DFT results

| compound | symmetry | case | functional | result |
|---|---|---|---|---|
| ordered Ge0.25Si0.75 | Pmc2_1 | - | r²SCAN | distance from Ge to its farthest first-shell neighbor 2.412 Å |
| ordered NiGe0.5Si0.5 | Pmn2_1 | -1% [100] uniaxial strain | GGA-PBE | distance from Ge to its farthest first-shell neighbor 2.766 Å; mean transverse strain ε_trans 0.409 % |
| ordered Sn0.4375Ge0.1875Si0.375 | Pm | -1.5% equibiaxial strain in (010) | r²SCAN | distance from Ge to its farthest first-shell neighbor 2.649 Å; lattice strain Δd/d0 of the (010) planes 1.203 % |
| calcium zirconium nickel germanide (CaZrNi4Ge4) | C2/m | +0.5% equibiaxial strain in (100) | GGA-PBEsol | distance from Ge to its farthest first-shell neighbor 2.462 Å; lattice strain Δd/d0 of the (100) planes -0.567 % |